DFT results

We ran r2SCAN+rVV10 on NaAsTe2 [C2] and found that its hole mass 8° off the bc-plane normal is 0.23 mₑ, its m_h* along b is 1.5 mₑ and its hole effective mass m_h* at 8° from [001] is 2.0 mₑ.
We ran r2SCAN meta-GGA on Ag3Cl2F [Cmc2_1] and found that its m_h* along b is 1.3 mₑ, its c-axis hole effective mass is 1.5 mₑ and its hole effective mass along [100] is 1.8 mₑ.
We ran r2SCAN meta-GGA on RbLi3(NO3)4 [R32] and found that its hole effective mass in the ab plane is 20 mₑ.
We ran r2SCAN meta-GGA on La2O2(CN2) [P-3m1] and found that its hole effective mass in the ab plane is 16 mₑ and its c-axis hole effective mass is 0.88 mₑ.
We ran r2SCAN+rVV10 on BaYAgS3 [P2_1/m] and found that its m_h* along b is 0.48 mₑ, its hole mass 9° off the bc-plane normal is 3.2 mₑ and its hole effective mass m_h* at 9° from [001] is 11 mₑ.
When FrCoO2 [Cmcm] is calculated with r2SCAN+U, the c-axis hole effective mass is 2.5 mₑ and the hole effective mass along [100] is 42 mₑ.
When SrPdO3 [C222_1] is calculated with r2SCAN meta-GGA, the c-axis hole effective mass is 3.6 mₑ, the m_h* along b is 7.3 mₑ and the hole effective mass along [100] is 8.2 mₑ.
We ran r2SCAN+U on In3VF6 [Pnnm] and found that its c-axis hole effective mass is 0.22 mₑ, its hole effective mass along [100] is 3.5 mₑ and its m_h* along b is 4.7 mₑ.